First-principles data

When (N_O + H) near the a-SiO2/a-InGaZnO4 interface (model 2) (within non-crystalline InGaZnO4, 1.5 Å from interface no. 1) is calculated with r²SCAN (remark: one site in one model; shallow levels aren't counted; the passivant doesn't stay bonded at the defect; a nearby site is lower; a lower state of another sort isn't counted; includes a wider rearrangement of the stack; a more oxidized form may be more stable; its depth differs with its charge), the stable charge state q at EF = EV (amorphous InGaZnO4) is 6 e. We ran r²SCAN on C substituting for O, with F added, near the a-Al2O3/a-InGaZnO4 interface (within non-crystalline InGaZnO4, 6.3 Å from interface no. 2) (remark: one site in one model; shallow levels aren't counted; includes a wider rearrangement of the stack; its depth differs with its charge) and found that its stable charge state q at EF = EV (amorphous InGaZnO4) is 5 e. We ran TASK on C substituting for O, with H added, near the a-HfO2/a-InGaZnO4 interface (within non-crystalline InGaZnO4, 6.7 Å from interface no. 1) (remark: one site in one model; shallow levels aren't counted; the passivant doesn't stay bonded at the defect; a nearby site is lower; a lower state of another sort isn't counted; includes a wider rearrangement of the stack) and found that its stable charge state q at EF = EV (amorphous InGaZnO4) is 7 e and its equilibrium defect charge in the n-type limit, EF = EC of amorphous InGaZnO4 is -1 e.